Computed values

Task: estimate the DFT-r2SCAN result for a Ga-on-In substitution (GaIn) in Ag5In (No. 189) (site fraction 1/6).
Answer: lattice constant a 5.061 Å, lattice constant c 4.814 Å, mean distance from the doped site to its 12 nearest neighbours 2.895 Å and change in volume per atom -0.867 %